With PET-OMat-S (machine-learned potential), we obtain for Fe$_{4}$Co$_{3}$NiAl$_{8}$ (Pm-3m, no. 221) a mean atomic volume of 11.7 Å^3/atom.
With LDA, we obtain for a (100)-oriented surface of NiCu$_{6}$ (C2/m, no. 12) (4.2 Å thick) (remark: doubtful: it includes the strain energy of another functional's geometry) a specific surface energy of 2.03 J/m2.
With PBEsol, we obtain for OsPt$_{4}$ (R-3m, no. 166) an a-axis lattice constant of 2.755 Å, a lattice parameter c of 33.73 Å, a volumetric mass density of 21.80 g/cm3, an average nearest-neighbor distance ⟨d$_{NN}$⟩ of 2.713 Å and a shortest nearest-neighbor distance of 2.685 Å.
Calculations on GeSb$_{2}$Se$_{2}$Te$_{2}$ (R-3m, no. 166) with PBEsol yield a lowest optical phonon frequency at Γ (imaginary shown as negative) of 30.22 cm⁻¹.
Calculations on the (100) surface of SrPd2Ge2 (I4/mmm) (4.4 Å film) with PBEsol yield a density of states within about 0.2 eV of the Fermi energy of 0.621 states/eV per atom.
Calculations on the (11-20) surface of α-Ti (P63/mmc) (8.8 Å film) with PBEsol (remark: doubtful: it includes the strain energy of another functional's geometry) yield a specific surface energy of 2.24 J/m2. Measurements on Ti (P63/mmc) find a mean surface energy of 1.7 J/m².
With HSE06, we obtain for the (11-20) surface of Cd4SSeTe2 (R3m) (4.4 Å film) an E$_{vac}$ − E$_{VBM}$ of 6.13 eV.
Calculations on ScAlGa$_{2}$O$_{6}$ (Cm, no. 8) with PBE (remark: doubtful: it includes the strain energy of another functional's geometry) yield an E$_{f}$ of -2.42 eV atom⁻¹.
With PBE, we obtain for Ca$_{3}$MgF$_{8}$ (Pm-3m, no. 221) a highest zone-center phonon frequency of the computed cell of 402.7 cm⁻¹.
With PBEsol, we obtain for ScInN2 (R-3m) a static relative permittivity of 43.0.
Calculations on a (110)-oriented surface of PdNiGe$_{2}$ (Pmm2, no. 25) (4.8 Å thick) with PBE yield an average nearest-neighbor distance ⟨d$_{NN}$⟩ of 2.447 Å, a film thickness measured between the outermost atomic centers of 2.693 Å and a shortest nearest-neighbor distance of 2.365 Å.
Calculations on a nanosheet of rhombohedral CrCl$_{3}$ (1 ML) with rev-vdW-DF2 yield an E$_{vac}$ − E$_{VBM}$ of 6.77 eV.
Calculations on the (11-20) surface of InGaAsSb (R3m) (8.6 Å film) with PET-OMat-S (machine-learned potential) yield a specific surface energy of 0.29 J/m2.
Calculations on a slab model of the (111) surface of CoSi$_{2}$ (thickness t ≈ 9 Å) with PBEsol yield an a-axis lattice constant of 3.766 Å, an average nearest-neighbor distance ⟨d$_{NN}$⟩ of 2.287 Å and a thickness excluding van der Waals radii of 7.481 Å.
With PET-MAD-S 1.6 (machine-learned potential), we obtain for a (11-20)-oriented surface of CuPt-ordered InSb$_{0.5}$As$_{0.5}$ (6.7 Å thick) a specific surface energy of 0.53 J/m2.
Calculations on a nanosheet of ordered Mg$_{0.5}$Cd$_{0.5}$I$_{2}$ with PBEsol yield a computed E$_{g}$ of 2.29 eV.
Calculations on the $\mathrm{Pd_{Ni}}$ defect in RuNi (R-3m, no. 166) (sublattice concentration 1/16) with PBE yield a density of states within about 0.4 eV of the Fermi energy of 1.480 states/eV per atom.
Calculations on NaBiZrTiO$_{6}$ (Cm, no. 8) with MACE-MPA-0 (machine-learned potential) yield a G$_{H}$ of 24.43 GPa, a modulus of elasticity (Hill average) of 64.00 GPa, a highest zone-center phonon frequency of the computed cell of 829.2 cm⁻¹, an E$_{mix}$ (ref. NaBiTi$_{2}$O$_{6}$ and NaBiZr$_{2}$O$_{6}$, both C2/m) of 2.552 meV per atom, a ν$_{VRH}$ of 0.310 and a v$_{L}$ (polycrystal) of 4.406 km/s.
With r²SCAN, we obtain for a slab model of the (010) surface of FeNiB (film thickness ca. 8 Å, Miller indices {100} in the underlying tetragonal lattice, Co substitution at the outermost Fe positions) a density of states within about 0.2 eV of the Fermi energy of 0.481 states/eV per atom, a spin polarization near E$_{F}$ of -50.98 % and a highest spin magnetic moment among all atomic sites of 2.454 Bohr magnetons.
With rev-vdW-DF2, we obtain for a slab model of the (100) surface of ZrO$_{2}$ (t ≈ 7 Å, outermost O atoms replaced with Se) (remark: doubtful) a workfunction of 4.34 eV.
With PBE, we obtain for a (001)-oriented surface of AgAl$_{3}$ (C2/m, no. 12) (14.4 Å thick) a density of states within about 0.2 eV of the Fermi energy of 0.344 states/eV per atom.
Calculations on a (10-10)-oriented surface of 2H-SiC (P6$_{3}$mc, no. 186) (13.4 Å thick hydrogen-passivated film) with RPBE yield an electron affinity of 2.20 eV.
With PET-OMat-S (machine-learned potential), we obtain for the (110) surface of L10 NiPt (P4/mmm) (13.3 Å film) a specific surface energy of 2.13 J/m2.
With PBE, we obtain for a neutral Ge vacancy (10-fold site) in Nb5Ge3 (Fmmm) (32-atom cell) a density of states within about 0.4 eV of the Fermi energy of 0.479 states/eV per atom.